Task: estimate the r2SCAN meta-GGA result for Hf3Cu2Al4 (C2/m).
Answer: states at the Fermi level 0.40 per eV per atom